Simulation summary

crystal; system; functional; remark; √(C33^D/ρ) [km/s]
wurtzite GaN with 8.33% Ca and 8.33% Zr on the cation sublattice; (0001)-oriented film at +2% biaxial strain, single Ga40Ca4Zr4N48 special quasirandom structure; r²SCAN+rVV10; not checked against measurements; 7.12